Computed values

Formula, Symmetry, Method, Result
Sc5Co2Ag, I4/mcm, r2SCAN meta-GGA, shortest Sc–Co bond length 2.64 angstrom; shortest Sc–Ag bond length 2.98 angstrom
CuInGa, Pmmm, r2SCAN meta-GGA, average Cu Bader charge -0.27 e; average In Bader charge 0.15 e; average Ga Bader charge 0.11 e
Sr2Ta2O7, Cmc21, r²SCAN shifted to the HSE06 gap, direct optical absorption onset E_onset at 1 μm⁻¹ 5.15 eV; calculated blueshift of the absorption onset from the bandgap 0.66 eV; direct optical absorption onset E_onset at 10 μm⁻¹ 5.51 eV; α_direct at λ = 589 nm 0.00 per μm; photovoltaic efficiency limit of a 0.5 μm film from direct optical transitions 0.0 %
Nb2NiIr5, Amm2, r2SCAN meta-GGA, ΔH_f -0.60 eV per atom
ordered ZnGa2.25Al2.75, Cmmm, r2SCAN meta-GGA, width of the hyperbolic frequency range 0.00 eV; interband ε_2 averaged over 800–2500 nm 117
TiPtZn, P63/mmc, r2SCAN meta-GGA, real part of the dielectric function at 633 nm -5.2; imaginary part of the dielectric constant at a wavelength of 633 nm 29
TbCu4In, F-43m, r2SCAN meta-GGA, intraband plasma frequency 0.97 eV; Fermi-surface rms average of v_F 3.83 ×10⁵ m/s; bulk resistivity × electron mean free path 248 ×10⁻¹⁶ Ω m²
Y5AlGe5, Cmcm, r2SCAN meta-GGA, average Bader volume of Y 16.8 Å^3; average Bader volume of Al 18.1 Å^3; average Bader volume of Ge 28.1 Å^3
Hf2PbC, P63/mmc, r2SCAN meta-GGA, real part of the dielectric function at 633 nm 3.4; imaginary part of the dielectric constant at a wavelength of 633 nm 15
Ba3AgO, C2/m, r²SCAN+rVV10, average Bader volume of Ba 36.9 Å^3; average Bader volume of Ag 57.0 Å^3; average Bader volume of O 20.1 Å^3
CuIn3Sb2Te2, P-4m2, r²SCAN+rVV10, band gap pressure coefficient 87.3 meV/GPa; calculated bandgap volume deformation potential α_V -4.23 eV; calculated hydrostatic deformation potential of the lowest direct gap (dE/d ln V) -4.23 eV; inverse volume compressibility 48.4 GPa
CsPuH2Cl8, P-1, r²SCAN+rVV10, highest spin moment in any atom-centred sphere 3.16 μ_B